Calculated properties

[DFT (r2SCAN)] InGaZnO4 (amorphous, low density, 5.24 g/cm³), Zn atom (bonded to 4 O; 3.65 Å from the defect) at an O vacancy (charge +2; the missing O was bonded to 1 In, 1 Ga and 2 Zn; nearest metals In at 2.3 Å, Zn at 2.4 Å, Zn at 2.5 Å, Ga at 2.8 Å and Zn at 3.4 Å) (remark: not checked against measurements; a learned potential made the glass; without the cell's charged background, about 0.2 eV higher per unit of positive charge; with the core hole its sign may differ): Zn 1s binding energy shift in the initial-state approximation, relative to the Zn mean in the pristine film = 0.64 eV, initial-state Zn 1s core-level binding energy shift relative to the same atom in the defect-free structure = 0.34 eV